Q: What does r2SCAN give for Sn4MgY4 (Pnma)?
A: The per-atom electron population of the occupied Y(4d) states is 2.1, the band center ε_4d − EF of occupied Y states is -2.12 eV, the per-atom electron population of the occupied Sn(5s) states is 1.4, the band center ε_5s − EF of occupied Sn states is -7.75 eV, the per-atom electron population of the occupied Sn(5p) states is 3.2 and the band center ε_5p − EF of occupied Sn states is -2.44 eV.

Task: estimate the r2SCAN result for Ga3RhSc4 (Pmm2).
Answer: per-atom electron population of the occupied Sc(3d) states 1.8, band center ε_3d − EF of occupied Sc states -1.66 eV, per-atom electron population of the occupied Rh(4d) states 8.4, band center ε_4d − EF of occupied Rh states -2.62 eV, per-atom electron population of the occupied Ga(4s) states 1.2 and band center ε_4s − EF of occupied Ga states -6.56 eV

Task: estimate the r2SCAN result for Al4CoY (Cmcm).
Answer: per-atom electron population of the occupied Y(4d) states 2.3, band center ε_4d − EF of occupied Y states -2.39 eV, per-atom electron population of the occupied Co(3d) states 8.1, band center ε_3d − EF of occupied Co states -1.63 eV, per-atom electron population of the occupied Al(3p) states 2.1 and band center ε_3p − EF of occupied Al states -3.32 eV

Q: What does r2SCAN+rVV10 give for H5As3O10 (P-1)?
A: The per-atom electron population of the occupied H(1s) states is 0.3, the H 1s-band center vs. VBM (occupied states) is -6.30 eV, the per-atom electron population of the occupied As(4s) states is 0.6, the As 4s-band center vs. VBM (occupied states) is -9.41 eV, the per-atom electron population of the occupied As(4p) states is 1.2 and the As 4p-band center vs. VBM (occupied states) is -5.24 eV.

Q: What does r2SCAN give for Ru6Nb5Mg (Immm)?
A: The per-atom electron population of the occupied Nb(4d) states is 4.0, the band center ε_4d − EF of occupied Nb states is -3.42 eV, the per-atom electron population of the occupied Ru(4d) states is 7.3 and the band center ε_4d − EF of occupied Ru states is -3.29 eV.

Task: estimate the r2SCAN result for ScMgPt2Ga4 (Amm2).
Answer: per-atom electron population of the occupied Sc(3d) states 1.8, band center ε_3d − EF of occupied Sc states -2.32 eV, per-atom electron population of the occupied Pt(5d) states 9.0, band center ε_5d − EF of occupied Pt states -4.04 eV, per-atom electron population of the occupied Ga(4s) states 1.2 and band center ε_4s − EF of occupied Ga states -6.95 eV

Q: What does r2SCAN+rVV10 give for Rb2CdCl3F (Immm)?
A: The per-atom electron population of the occupied F(2p) states is 5.8 and the F 2p-band center vs. VBM (occupied states) is -1.88 eV.

Q: What does r2SCAN+rVV10 give for C8H8K2O8Zn (C2/c)?
A: The per-atom electron population of the occupied K(3p) states is 6.0, the K 3p-band center vs. VBM (occupied states) is -11.21 eV, the per-atom electron population of the occupied Zn(3d) states is 9.9, the Zn 3d-band center vs. VBM (occupied states) is -4.02 eV, the per-atom electron population of the occupied H(1s) states is 0.7 and the H 1s-band center vs. VBM (occupied states) is -4.78 eV.